Simulation summary

## Ag2MgSr (R-3m)
hybrid DFT (HSE06) results
remark: without LO-TO splitting
highest zone-center phonon frequency: 235 cm⁻¹

## Sn5SSe4 (C2/m)
DFT (PBEsol) results
volume: 25.8 Å³ per atom